Simulation summary

r²SCAN linear response run on K2Fe4O7 (potassium iron oxide) (#162) finished: width of the magnon spectrum calculated by linear response = 171 meV, paramagnetic Curie temperature θ_p from linear-response theory = -1220 K, spin-wave speed c from linear-response exchange parameters = 39.5 km/s
r²SCAN linear response run on RbYMnTe3 (Cmcm) finished: width of the magnon spectrum calculated by linear response = 23 meV, paramagnetic Curie temperature θ_p from linear-response theory = -240 K, spin-wave speed c from linear-response exchange parameters = 15.5 km/s
r²SCAN linear response run on Tl2MnFe2S5 (Imm2) finished: width of the magnon spectrum calculated by linear response = 177 meV, paramagnetic Curie temperature θ_p from linear-response theory = -1337 K
r²SCAN linear response run on perovskite NdCuO3 (#62) finished: width of the magnon spectrum calculated by linear response = 516 meV, paramagnetic Curie temperature θ_p from linear-response theory = -757 K, spin-wave speed c from linear-response exchange parameters = 177.5 km/s, Néel temperature in the mean-field approximation (linear response) = 947 K